HSE06 gives lithium antimony hexafluoride (LiSbF6) (space group R-3) a calculated electronic band gap of 7.76 eV.
r²SCAN gives BRu2V (space group Cmce) (remark: the magnetic order is undecided) a largest local moment of 0.33 Bohr magnetons, a saturation magnetization of 0.00 T, an abs((N_↑ − N_↓)/(N_↑ + N_↓)) at E_F of 0.00 % and an energetic preference for ferromagnetism over the lowest-lying alternative ordering of -3 meV per magnetic atom.